Computed values

Cu_i in amorphous SnO$_{2}$, q = +1, cell-to-cell mean; HSE06 on r2SCAN geometries (remark: not checked against measurements; a learned potential made the glass; charge or spin leaves the guest in some cells; an electronic state is unsure; may be too low, as a lower state was found); energy barrier to migrate 10 Å from the most stable site 1.96 eV
gas-phase dissociative electron attachment e⁻ + Zr(NEtMe) → Zr + NEtMe⁻; PBE0-D3(BJ)//ωB97X-D3(BJ) (remark: not checked against measurements; a ground state's spin is unsure; an atom's spin-orbit lowering may be too small); thermochemical onset at 0 K 2.98 eV
gaseous Pt(O2CH), name: (formato)platinum; ωB97M-V//ωB97X-D3(BJ) (remark: not checked against measurements); adiabatic ionization energy (AIE) 8.56 eV; electron affinity (vertical) 1.47 eV; adiabatic electron affinity (anion optimises to a rearranged structure) 2.08 eV
reaction RuCl$_{2}$(g) + e⁻ → RuCl⁺(g) + Cl(g) + 2e⁻; ωB97M-V//ωB97X-D3(BJ) (remark: not checked against measurements); thermochemical onset at 0 K 12.11 eV
gas-phase abstraction MoH2Cp2 + O → MoHCp2 + OH; PW6B95-D3(BJ)//ωB97X-D3(BJ) (remark: the same calculation in ωB97M-V missed its lab check on transition metals' reaction enthalpies); ΔH$_{rxn}$ at 298 K -147.2 kJ mol⁻¹
the reaction Al(CH3)2Cl2* → Al(CH3)2Cl* + Cl* on Al/Ni-terminated NiAl(110); r2SCAN+rVV10//rev-vdW-DF2 (remark: the same calculation in rev-vdW-DF2 missed its lab check); activation energy from the adsorbed reactant 0.38 eV
clean Ru(0001), reaction RuO4 → RuO3* + O* at a full inhibitor layer of 1,2,4-triazole (bound by triazole → C2H3N3*; 3.8 per nm²), surface cell area 1.57 nm², p = 10 Pa; transition-state theory on r2SCAN+rVV10 (remark: not checked against measurements; no saddle was found; the product can fall back, so it assumes a further step that takes 1 s; the products lie above the transition state; with estimated vibrations); log10(r$_{net}$ / s⁻¹) per site at 150 °C, competing reactions neglected -3.5; log10(r$_{net}$ / s⁻¹) per site at 250 °C, competing reactions neglected -2.9; log10(r$_{net}$ / s⁻¹) per site at 350 °C, competing reactions neglected -2.4
[Ga(CH$_{3}$N$_{5}$)(OH)$_{2}$(H$_{2}$O)$_{3}$]⁺ in aqueous solution, octahedral, singlet, ligand bound by 1 ring N, protonated at ring N; ligand, in any protonation state: 5-aminotetrazolate; B3LYP-D4/C-PCM with no outer waters; largest harmonic wavenumber 3826 cm-1
HfO$_{2}$ in space group Pca2₁ (No. 29), (101)-oriented film under -3% epitaxial (biaxial) strain, coherent switching in which polar and spacer layers interchange; HSE06 on r2SCAN+rVV10 geometries; calculated band gap (at the transition state) 6.32 eV
(Zn, Ta) co-doped rutile TiO$_{2}$ with 1 Zn and 2 Ta on Ti sites in 8 formula units, lowest arrangement found, stress-free, space group Immm, the ideal rutile cell's axes a ≤ b, single domain at 0 K and fixed strain; LDA (remark: the same calculation in r2SCAN+rVV10 missed its lab check; functionals disagree on whether it's polar; undoped rutile TiO2 comes out much too soft); smallest principal static dielectric constant ε$_{s}$,min 122; intermediate principal component of the diagonalized static dielectric tensor 137; largest eigenvalue of the static dielectric tensor 560
amorphous Ga2O3, Ga atom (bonded to 4 O and 1 H; to 5 O without the defect; 1.78 Å from the defect) at an O vacancy holding one H (charge -1; as H on metal; the missing O was bonded to 3 Ga; nearest metals Ga at 1.8 Å, Ga at 1.9 Å, Ga at 2.4 Å, Ga at 3.3 Å and Ga at 3.6 Å); LAK on r2SCAN geometries (remark: such values missed their lab check; a learned potential made the glass; metals trap two of the electrons, and in HSE06 such forms are almost never as stable as charge +1); C_Q(⁷¹Ga) 10.5 MHz
Σ9 (114)[1-10] symmetric tilt grain boundary in rock-salt TaC; LAK + Landauer transport (remark: the same calculation in r2SCAN missed its lab check on pure metals' clean boundaries); specific resistance 1.69 fΩ m²; average reflection probability R 63.7 %; Landauer conductance divided by cross-sectional area 0.3776 ×10¹⁵ S/m²